Relaxed structures from a DFT study of the aqueous cleavage of the Si-Si bond of SiF3-SiH3 (a cluster model of silicon) by water (helped by H3PO4); 3 further explicit waters

They can include metastable forms and fragments. Learned potentials proposed many of the starting structures.

The reactants' complex (3 F, 14 H, 8 O, 1 P and 2 Si atoms, singlet), relaxed in B3LYP-D4 in a continuum of water:
28
pbc="F F F"
F -2.114 -0.894 0.746
Si -0.985 -1.237 1.846
F -1.911 -1.897 3.006
F -0.566 0.145 2.546
Si 0.681 -2.769 1.309
O -1.18 2.85 0.236
O 1.465 0.561 -2.213
P 0.212 0.048 -1.427
O -0.974 1.06 -1.619
O -0.164 -1.212 -2.263
O 0.494 -0.198 0.025
O -2.356 -2.452 -1.701
O 1.31 2.164 1.175
O 2.72 2.531 -1.121
H 0.541 -3.169 -0.106
H 2.001 -2.159 1.583
H 0.505 -3.962 2.177
H -1.084 1.757 -0.88
H -1.878 2.639 0.876
H 1.963 1.355 -1.802
H 2.485 3.381 -1.526
H -1.022 -1.705 -2.019
H -2.64 -2.103 -0.839
H -2.205 -3.399 -1.55
H -0.331 2.735 0.728
H 1.641 2.161 2.086
H 2.303 2.541 -0.224
H 1.088 1.229 0.952

The products' complex (3 F, 14 H, 8 O, 1 P and 2 Si atoms, singlet), relaxed in B3LYP-D4 in a continuum of water:
28
pbc="F F F"
F -2.964 0.704 0.987
Si -1.591 0.715 1.849
F -2.333 -0.006 3.157
F -1.216 2.031 2.724
Si -2.373 -3.018 0.028
O -0.818 1.587 0.429
O 2.057 -0.14 -2.455
P 0.786 -0.638 -1.708
O 0.403 -1.987 -2.437
O 1.264 -0.958 -0.248
O -0.4 0.263 -1.742
O -0.491 -0.516 1.654
O 3.171 1.902 -1.412
O 1.596 2.566 0.788
H -2.447 -1.836 -0.86
H -3.096 -4.153 -0.6
H -3.005 -2.7 1.332
H -0.734 1.083 -0.45
H 3.182 2.661 -2.016
H 0.089 1.994 0.597
H 1.104 -2.661 -2.483
H 0.584 -0.822 0.483
H -0.548 -1.24 2.297
H 2.514 0.695 -2.051
H 2.622 2.186 -0.642
H 1.593 3.522 0.966
H 2.008 2.166 1.572
H -0.958 -3.4 0.244

An intermediate (3 F, 14 H, 8 O, 1 P and 2 Si atoms, singlet), relaxed in B3LYP-D4 in a continuum of water:
28
pbc="F F F"
F -1.186 -2.385 0.518
Si -0.201 -1.258 1.4
F 0.4 -2.502 2.277
F 0.795 -0.168 2.299
Si -2.161 -0.076 1.903
O -0.774 2.4 -0.713
O 2.038 0.015 -1.888
P 0.727 -0.674 -1.487
O -0.529 0.166 -1.804
O 0.682 -1.96 -2.332
O 0.773 -0.967 0.03
O -1.233 -3.54 -1.915
O 1.061 2.329 1.281
O 2.92 1.961 -0.631
H -3.032 -0.931 2.755
H -1.924 1.204 2.619
H -2.908 0.219 0.651
H -0.645 1.104 -1.328
H -1.671 2.552 -0.377
H 2.41 0.844 -1.326
H 2.304 2.151 0.128
H -0.126 -2.611 -2.212
H -2.03 -3.318 -2.423
H -1.419 -3.256 -0.994
H -0.173 2.432 0.076
H 1.133 3.033 1.943
H 3.779 1.752 -0.23
H 0.989 1.485 1.778

An intermediate (3 F, 14 H, 8 O, 1 P and 2 Si atoms, singlet), relaxed in B3LYP-D4 in a continuum of water:
28
pbc="F F F"
F 1.288 1.962 -0.682
Si 1.934 1.481 0.769
F 0.389 0.721 1.142
F 3.426 2.2 0.361
Si 1.654 2.756 2.717
O 2.595 -0.075 0.699
O -3.374 -1.464 -1.04
P -1.885 -1.035 -0.949
O -1.867 0.245 -0.029
O -1.601 -0.592 -2.428
O -0.942 -2.084 -0.448
O 1.521 -1.754 -0.953
O -4.553 -2.233 1.109
O 0.948 0.083 -2.743
H 0.399 3.551 2.625
H 1.519 1.852 3.892
H 2.774 3.695 2.989
H -4.043 -2.922 1.567
H 3.551 -0.088 0.533
H -3.821 -1.764 -0.169
H -0.992 0.439 0.409
H -0.654 -0.316 -2.615
H 0.54 -1.943 -0.682
H 1.938 -1.164 -0.232
H 1.125 0.893 -2.225
H -4.636 -1.513 1.756
H 1.337 0.22 -3.622
H 1.433 -1.148 -1.753

An intermediate (3 F, 14 H, 8 O, 1 P and 2 Si atoms, singlet), relaxed in B3LYP-D4 in a continuum of water:
28
pbc="F F F"
F -2.346 -0.653 0.17
Si -1.092 -1.84 -0.089
F -2.186 -3.014 0.272
F 0.13 -3.034 -0.283
Si -0.75 -1.163 -2.309
O 2.303 -1.824 1.708
O -1.108 3.035 0.366
P 0.107 2.193 0.793
O 0.698 1.531 -0.464
O 1.121 3.176 1.48
O -0.209 1.17 1.887
O 2.615 -0.052 -0.367
O -0.291 -1.198 1.257
O -2.998 1.793 -0.685
H 0.7 -0.974 -2.584
H -1.224 -2.239 -3.228
H -1.458 0.088 -2.692
H 2.664 -1.553 2.568
H 2.628 -2.728 1.563
H -1.911 2.528 -0.106
H 1.507 0.845 -0.386
H 1.376 3.962 0.964
H 2.542 -0.703 0.374
H 2.594 -0.582 -1.18
H -0.281 0.124 1.611
H 0.614 -1.554 1.442
H -2.817 0.858 -0.428
H -2.929 1.809 -1.654
